- reaction Mo((CH3)3CN)N* → Mo((CH3)3CN)* + N* on Mo/N-terminated β-Mo2N(001): harmonic transition-state theory on r2SCAN+rVV10//rev-vdW-DF2 (remark: the same calculation in rev-vdW-DF2 missed its lab check on barriers; the program warned about an electronic state) 200 °C forward rate constant, log10(k/s⁻¹) 1.1, 300 °C forward rate constant, log10(k/s⁻¹) 3.2, 400 °C forward rate constant, log10(k/s⁻¹) 4.7, log10(k_rev/s⁻¹) at 300 °C, per site at unit coverages 7.3
- H adatom on Rh(111) precovered with 11.9 O atoms per nm², slab area 1.01 × 10⁻¹⁴ cm² per cell: rev-vdW-DF2 q_ads (Bader) -0.08 e, change in work function due to adsorption -0.09 eV, highest unscaled harmonic adsorbate frequency ω_max 1211 cm-1
- gaseous RuF2(CO)2, name: dicarbonyldifluororuthenium: PBE0-D3(BJ)//ωB97X-D3(BJ) (remark: not checked against measurements; a ground state's spin is unsure) VIE 10.04 eV, adiabatic ionization potential 9.15 eV, VEA 1.84 eV, AEA 3.29 eV
- a free-standing (111) film of 5 cation layers cut from polar orthorhombic (Pca21) Hf0.5Zr0.5O2, polar axis c, Hf and Zr in alternate planes, with 5 H2O taken up on each face per 45 Å² cell: PBEsol on r2SCAN+rVV10 geometries (remark: not checked against measurements; includes the effect of the field from its faces' net charge) surface excess energy per unit area relative to the parent crystal and gaseous H₂O at 0 K, averaged over both sides -0.517 J m-2, E_rel w.r.t. monoclinic P21/c bulk and H₂O(g) at 0 K -91.3 meV per cation
- wurtzite AlN (P63mc), Ge on Al's site next to interstitial H, in its lowest form at each charge: HSE (remark: the pair may not be bound; not checked against measurements) transition level ε(0/−2) measured from the VBM 5.11 eV, pressure coefficient of ε(0/-2) − EV 31 meV/GPa, pressure dependence of the (0/-2) level depth below EC, d(EC − ET)/dP 13 meV/GPa
- the gas-phase reaction SnH3(SiMe3) → SnH3 + SiMe3: a collision-limit estimate on PBE0-D3(BJ) (remark: not checked against measurements) log10 of an upper bound on the high-pressure rate constant in s⁻¹ at 200 °C -12.5, log10 of an upper bound on the high-pressure rate constant in s⁻¹ at 300 °C -7.1, log10 of an upper bound on the high-pressure rate constant in s⁻¹ at 400 °C -3.4
- α-gallium mononitride, Al_Ga-Hᵢ, charge -1, Cs symmetry, atom: the defect's H, with 1 Al and 2 Ga as neighbours: r²SCAN single-atom spring constant k_max along the stiffest direction with all other atoms clamped 8.73 eV/Å², self-force constant along the middle principal axis with the rest of the lattice frozen 7.91 eV/Å², on-site force constant along the softest direction (all other atoms fixed) 5.87 eV/Å², ΔZPE (H − D, harmonic approximation) 76 meV
- V_O defect in amorphous Ga₂O₃, sample-averaged value: HSE06 (relaxed in HSE06) + transition-state theory with r2SCAN prefactors (remark: a learned potential made the glass; not checked against measurements) log10 D (cm²/s) at 100 °C, q = +2 -24.2, log10 D (cm²/s) at 200 °C, q = +2 -19.3, log10 D (cm²/s) at 300 °C, q = +2 -16.2, log10 D (cm²/s) at 400 °C, q = +2 -14.0
- amorphous InGaZnO_x (In/Ga/Zn molar ratio 1/3/6), O atom (bonded to 1 Ga and 2 Zn at 1.80 to 1.89 Å), defect-free, melt-quenched sample 2: r²SCAN (remark: such values missed their lab check; a learned potential made the glass) ¹⁷O QCC (C_Q) 3.09 MHz, electric field gradient asymmetry parameter 0.89
- amorphous SiO2 with 4.1 OH per nm², band of the O-H stretch of hydrogen-bonded OH bonded to Si (the highest in wavenumber of 3 such; one mode per cell) at the reacting site after the step O-H* + SiMe3(NMe2) → O-SiMe2(NMe2)* + CH4, 1.5 nm² cell: r2SCAN+rVV10 (remark: such values missed their lab check in r2SCAN+rVV10; one small patch, and a learned potential made the glass; noisy force constants; the product may have lower forms) wave number (harmonic) 3421 cm-1, harmonic wavenumber ν̃ of the deuterated analogue (D instead of H) 2491 cm-1
- amorphous InGaZnO₄ cooled from the melt at 270 K/ps, Ga atom (neighbours O at 1.82, 1.86 and 1.91 Å; nearest metal Zn at 2.87 Å; 2.62 Å from the defect) with the most spin in its sphere at an O vacancy holding one H (charge 0; as H on metal; the missing O was bonded to 1 In, 1 Ga and 2 Zn; nearest metals Ga at 1.8 Å, Zn at 2.1 Å, In at 2.4 Å, Zn at 2.6 Å and Ga at 2.6 Å): HSE06 on r2SCAN geometries (remark: not checked against measurements; a learned potential made the glass; this method's Ga and In couplings were 30 to 70% too small in two measured radicals; the isotropic part lacks core polarization; this form is never the stable one in HSE06) isotropic average Tr(A)/3 of the ⁶⁹Ga hyperfine tensor 1123 MHz, principal value of A(⁶⁹Ga) with the smallest magnitude 1062 MHz, principal value of A(⁶⁹Ga) with the second-largest magnitude 1064 MHz, principal ⁶⁹Ga hyperfine coupling constant of largest magnitude 1245 MHz
- aluminium (Fm3̄m), under [211] uniaxial tensile stress: r²SCAN (remark: past the first instability in r2SCAN) true stress at 15% elongation 9.28 GPa, true stress at 17.5% elongation 9.45 GPa, true stress at 20% elongation 9.37 GPa, true stress at 22.5% elongation 9.04 GPa